First-principles data

TlTmSe2 (R-3m, #166) by r2SCAN+rVV10 → VB1–VB2 splitting 0.99 eV
Mg6IrAg5 (Immm, #71), Mössbauer signal from 193Ir nuclei by r²SCAN → Ir Mössbauer isomer shift with respect to iridium metal 0.13 mm/s
Eu2FeH6 (Fm-3m, #225) by r²SCAN → VB1–VB2 splitting in the spin channel of the VBM 0.00 eV, energy spacing ΔE between the α- and β-spin valence-band tops 1.63 eV
SbNS2F6 (C2/m, #12) by r2SCAN+rVV10 → principal component of the electric field gradient at the antimony site -1.03 ×10²¹ V/m², EFG asymmetry parameter η at the Sb site 0.53, unsigned quadrupole coupling constant (QCC) of Sb 13.5 MHz, frequency of the uppermost Sb NQR line 3.87 MHz, principal component of the electric field gradient at the nitrogen site -0.61 ×10²¹ V/m², EFG asymmetry parameter η at the N site 0.14